Simulation summary

EAM (force field) gives TaPt intermetallic (space group No. 129) (remark: doubtful: it relaxed to a cell whose proportions differ from the given one's by over 8%) a Hill shear modulus of 44.76 GPa, an E_VRH of 124.5 GPa, an elastic stiffness coefficient c11 of 215.1 GPa, an elastic stiffness coefficient c12 of 175.0 GPa, an elastic stiffness coefficient c13 of 180.2 GPa and an elastic stiffness coefficient c33 of 219.8 GPa.
PET-OMAD-S (machine-learned potential) gives Ta2TiVSi4 (space group Pmm2) a Hill shear modulus of 63.80 GPa, an E_VRH of 170.3 GPa, a Poisson's ratio (Voigt–Reuss–Hill average) of 0.335, a polycrystalline longitudinal sound velocity of 5.630 km/s, an isotropic aggregate V_S of 2.805 km/s and a Debye temperature from elastic constants of 382.8 K.
PET-OMat-S (machine-learned potential) gives Ti4CN2 (space group No. 139) a Hill shear modulus of 131.6 GPa, an E_VRH of 328.1 GPa, an elastic stiffness coefficient c11 of 424.6 GPa, an elastic stiffness coefficient c12 of 116.8 GPa, an elastic stiffness coefficient c13 of 116.2 GPa and an elastic stiffness coefficient c33 of 394.0 GPa.
PET-OMAD-S (machine-learned potential) predicts that the barium cadmium tungsten oxide Ba2CdWO6 (space group No. 87) has a Hill shear modulus of 41.18 GPa, an E_VRH of 111.4 GPa, an elastic stiffness coefficient c11 of 192.2 GPa, an elastic stiffness coefficient c12 of 84.11 GPa, an elastic stiffness coefficient c13 of 95.74 GPa and an elastic stiffness coefficient c33 of 202.1 GPa.
PET-OMat-S (machine-learned potential) predicts that the hafnium titanium rhodium antimonide Hf3TiRh4Sb4 (space group No. 215) has a Hill shear modulus of 59.14 GPa, an E_VRH of 154.5 GPa, an elastic stiffness coefficient c11 of 208.2 GPa, an elastic stiffness coefficient c12 of 94.92 GPa, an elastic stiffness coefficient c44 of 60.89 GPa and a Poisson's ratio (Voigt–Reuss–Hill average) of 0.306.
PET-OMat-S (machine-learned potential) predicts that Li3AgCl4 (space group R3m) has a Hill shear modulus of 7.52 GPa, an E_VRH of 20.47 GPa, an elastic stiffness coefficient c11 of 33.72 GPa, an elastic stiffness coefficient c12 of 18.44 GPa, an elastic stiffness coefficient c13 of 18.25 GPa and an elastic stiffness coefficient c33 of 44.92 GPa.
SevenNet-0 (machine-learned potential) gives the cobalt manganese nickel boride Co4MnNi3B4 (space group No. 38) a Hill shear modulus of 85.48 GPa, an E_VRH of 227.8 GPa, a frequency of the highest optical mode at Γ in the computed cell of 549.1 cm⁻¹, an excess enthalpy over a mechanical mixture of Fmmm CoNiB and Fmmm CoMnB of 13.26 meV atom⁻¹, a Poisson's ratio (Voigt–Reuss–Hill average) of 0.332 and a polycrystalline longitudinal sound velocity of 6.531 km/s.
MACE-MPA-0 (machine-learned potential) gives TiCo7 intermetallic (space group No. 225) a Hill shear modulus of 78.81 GPa, an E_VRH of 207.1 GPa, an elastic stiffness coefficient c11 of 237.1 GPa, an elastic stiffness coefficient c12 of 159.3 GPa, an elastic stiffness coefficient c44 of 126.0 GPa and a Poisson's ratio (Voigt–Reuss–Hill average) of 0.314.
PET-OMat-S (machine-learned potential) predicts that the scandium copper selenide ScCuSe2 (space group No. 62) has a Hill shear modulus of 30.82 GPa, an E_VRH of 79.03 GPa, a Poisson's ratio (Voigt–Reuss–Hill average) of 0.282, a polycrystalline longitudinal sound velocity of 4.393 km/s, an isotropic aggregate V_S of 2.420 km/s and a Debye temperature from elastic constants of 290.9 K.
PET-MAD-S 1.6 (machine-learned potential) predicts that CaSn2 intermetallic (space group No. 164) has a Hill shear modulus of 24.82 GPa, an E_VRH of 62.44 GPa, an elastic stiffness coefficient c11 of 88.77 GPa, an elastic stiffness coefficient c12 of 30.81 GPa, an elastic stiffness coefficient c13 of 22.85 GPa and an elastic stiffness coefficient c33 of 63.24 GPa.
PET-MAD-S 1.6 (machine-learned potential) gives LaCdZnAl2 intermetallic (space group No. 119) a Hill shear modulus of 35.83 GPa, an E_VRH of 93.05 GPa, an elastic stiffness coefficient c11 of 119.2 GPa, an elastic stiffness coefficient c12 of 39.81 GPa, an elastic stiffness coefficient c13 of 66.81 GPa and an elastic stiffness coefficient c33 of 109.8 GPa.
PET-OMAD-S (machine-learned potential) predicts that TiAg2In intermetallic (space group No. 225) has a Hill shear modulus of 23.41 GPa, an E_VRH of 65.51 GPa, an elastic stiffness coefficient c11 of 111.7 GPa, an elastic stiffness coefficient c12 of 107.1 GPa, an elastic stiffness coefficient c44 of 67.36 GPa and a Poisson's ratio (Voigt–Reuss–Hill average) of 0.400.
GFN1-xTB (tight binding) gives diruthenium trioxide (Ru2O3) (space group No. 71) a Hill shear modulus of 30.15 GPa, an E_VRH of 83.35 GPa, a Poisson's ratio (Voigt–Reuss–Hill average) of 0.382, a polycrystalline longitudinal sound velocity of 4.773 km/s, an isotropic aggregate V_S of 2.083 km/s and a Debye temperature from elastic constants of 306.3 K.
GGA-PBEsol predicts that Mg2AsH (space group No. 166) has a Hill shear modulus of 20.28 GPa, an E_VRH of 52.49 GPa, an elastic stiffness coefficient c11 of 84.57 GPa, an elastic stiffness coefficient c12 of 19.45 GPa and an elastic stiffness coefficient c13 of 21.72 GPa.
SevenNet-l3i5+D3(BJ) (machine-learned potential) gives CsAgO2 (space group C2/c) a Hill shear modulus of 9.36 GPa, an E_VRH of 25.14 GPa, a Poisson's ratio (Voigt–Reuss–Hill average) of 0.343, a polycrystalline longitudinal sound velocity of 2.917 km/s, an isotropic aggregate V_S of 1.427 km/s and a Debye temperature from elastic constants of 164.0 K.
SevenNet-0 (machine-learned potential) predicts that scandium orthoniobate (ScNbO4) (space group No. 15) has a Hill shear modulus of 51.85 GPa, an E_VRH of 138.2 GPa, a frequency of the highest optical mode at Γ in the computed cell of 771.0 cm⁻¹, a Poisson's ratio (Voigt–Reuss–Hill average) of 0.332, a polycrystalline longitudinal sound velocity of 6.503 km/s and an isotropic aggregate V_S of 3.260 km/s.
MACE-MPA-0+D3(BJ) (machine-learned potential) predicts that In4SiGe3O14 (space group P1) has a Hill shear modulus of 49.87 GPa, an E_VRH of 131.4 GPa, a frequency of the highest optical mode at Γ in the computed cell of 1040 cm⁻¹, a Poisson's ratio (Voigt–Reuss–Hill average) of 0.317, a polycrystalline longitudinal sound velocity of 5.844 km/s and an isotropic aggregate V_S of 3.023 km/s.
SevenNet-l3i5 (machine-learned potential) gives the barium palladium telluride BaPdTe2 (space group No. 119) a Hill shear modulus of 11.59 GPa, an E_VRH of 32.30 GPa, an elastic stiffness coefficient c11 of 70.00 GPa, an elastic stiffness coefficient c12 of 31.09 GPa, an elastic stiffness coefficient c13 of 47.18 GPa and an elastic stiffness coefficient c33 of 63.98 GPa.
Stillinger-Weber (force field) gives Hg4SeS2Te (space group Pm) a Hill shear modulus of 19.03 GPa, an E_VRH of 51.26 GPa, a frequency of the highest optical mode at Γ in the computed cell of 333.9 cm⁻¹, an excess enthalpy over a mechanical mixture of Amm2 Hg4S3Te and Amm2 Hg4Se3Te of 4.172 meV atom⁻¹, a Poisson's ratio (Voigt–Reuss–Hill average) of 0.347 and a polycrystalline longitudinal sound velocity of 3.182 km/s.
SevenNet-0 (machine-learned potential) gives the barium silver tin telluride BaAg2SnTe4 (space group No. 23) a Hill shear modulus of 8.17 GPa, an E_VRH of 21.95 GPa, a Poisson's ratio (Voigt–Reuss–Hill average) of 0.344, a polycrystalline longitudinal sound velocity of 2.414 km/s, an isotropic aggregate V_S of 1.176 km/s and a Debye temperature from elastic constants of 120.8 K.
Stillinger-Weber (force field) predicts that the mercury cadmium sulfide Hg4CdS5 (space group No. 160) has a Hill shear modulus of 27.19 GPa, an E_VRH of 71.86 GPa, an elastic stiffness coefficient c11 of 106.6 GPa, an elastic stiffness coefficient c12 of 48.58 GPa, an elastic stiffness coefficient c13 of 45.54 GPa and an elastic stiffness coefficient c33 of 110.8 GPa.
MACE-MPA-0 (machine-learned potential) gives Ba3SiSeS3O (space group R3m) a Hill shear modulus of 17.12 GPa, an E_VRH of 44.90 GPa, an elastic stiffness coefficient c11 of 74.31 GPa, an elastic stiffness coefficient c12 of 35.28 GPa, an elastic stiffness coefficient c13 of 25.10 GPa and an elastic stiffness coefficient c33 of 49.04 GPa.
PET-MAD-S 1.6 (machine-learned potential) gives the barium strontium bismuth fluoride BaSrBiF (space group No. 129) a Hill shear modulus of 13.50 GPa, an E_VRH of 34.98 GPa, an elastic stiffness coefficient c11 of 44.64 GPa, an elastic stiffness coefficient c12 of 20.25 GPa, an elastic stiffness coefficient c13 of 19.72 GPa and an elastic stiffness coefficient c33 of 48.15 GPa.
MACE-MPA-0 (machine-learned potential) gives SrAuZnGa intermetallic (space group No. 160) a Hill shear modulus of 20.07 GPa, an E_VRH of 52.59 GPa, an elastic stiffness coefficient c11 of 91.50 GPa, an elastic stiffness coefficient c12 of 49.92 GPa, an elastic stiffness coefficient c13 of 20.20 GPa and an elastic stiffness coefficient c33 of 66.61 GPa.
PET-OMAD-S (machine-learned potential) predicts that gallium sesquioxide (Ga2O3) (space group No. 148) has a Hill shear modulus of 81.96 GPa, an E_VRH of 211.8 GPa, an elastic stiffness coefficient c11 of 354.0 GPa, an elastic stiffness coefficient c12 of 140.8 GPa, an elastic stiffness coefficient c13 of 84.70 GPa and an elastic stiffness coefficient c33 of 241.9 GPa. Experiment gives Ga2O3 (β, C2/m) a shear modulus of 88 GPa (single crystal) and a Young's modulus of 261 GPa (single crystal, thin suspended crystal, nanomechanical resonator).
SevenNet-l3i5+D3(BJ) (machine-learned potential) gives As2SSe2 (space group No. 166) a Hill shear modulus of 27.38 GPa, an E_VRH of 70.79 GPa, an elastic stiffness coefficient c11 of 103.5 GPa, an elastic stiffness coefficient c12 of 36.54 GPa, an elastic stiffness coefficient c13 of 42.61 GPa and an elastic stiffness coefficient c33 of 69.62 GPa.
GGA-PBEsol gives the copper zirconium selenide Cu2ZrSe3 (space group No. 12) a Hill shear modulus of 23.75 GPa, an E_VRH of 62.15 GPa, a frequency of the highest optical mode at Γ in the computed cell of 273.4 cm⁻¹, a Poisson's ratio (Voigt–Reuss–Hill average) of 0.308, a polycrystalline longitudinal sound velocity of 3.718 km/s and an isotropic aggregate V_S of 1.958 km/s.
PET-OMAD-S+D3(BJ) (machine-learned potential) predicts that Tl2GaAl2N5 (space group I-4m2) has a Hill shear modulus of 65.56 GPa, an E_VRH of 173.1 GPa, an elastic stiffness coefficient c11 of 273.1 GPa, an elastic stiffness coefficient c12 of 73.51 GPa, an elastic stiffness coefficient c13 of 134.5 GPa and an elastic stiffness coefficient c33 of 211.7 GPa.
SevenNet-l3i5 (machine-learned potential) gives the copper cadmium indium sulfide CuCdInS3 (space group No. 8) a Hill shear modulus of 18.83 GPa, an E_VRH of 50.97 GPa, a Poisson's ratio (Voigt–Reuss–Hill average) of 0.353, a polycrystalline longitudinal sound velocity of 4.245 km/s, an isotropic aggregate V_S of 2.022 km/s and a Debye temperature from elastic constants of 237.2 K.
PET-MAD-S 1.6 (machine-learned potential) predicts that Al5N2P3 (space group No. 160) has a Hill shear modulus of 59.41 GPa, an E_VRH of 150.0 GPa, an elastic stiffness coefficient c11 of 173.0 GPa, an elastic stiffness coefficient c12 of 52.69 GPa, an elastic stiffness coefficient c13 of 63.55 GPa and an elastic stiffness coefficient c33 of 259.8 GPa.
PET-OMAD-S (machine-learned potential) gives the cesium rubidium selenide Cs3RbSe2 (space group No. 115) a Hill shear modulus of 4.48 GPa, an E_VRH of 12.18 GPa, an elastic stiffness coefficient c11 of 19.36 GPa, an elastic stiffness coefficient c12 of 13.07 GPa, an elastic stiffness coefficient c13 of 10.41 GPa and an elastic stiffness coefficient c33 of 23.03 GPa.
GGA-PBEsol gives the yttrium zirconium tantalum arsenide Y4ZrTa3As4 (space group No. 12) a Hill shear modulus of 61.34 GPa, an E_VRH of 156.7 GPa, a frequency of the highest optical mode at Γ in the computed cell of 250.9 cm⁻¹, a Poisson's ratio (Voigt–Reuss–Hill average) of 0.277, a polycrystalline longitudinal sound velocity of 4.748 km/s and an isotropic aggregate V_S of 2.637 km/s.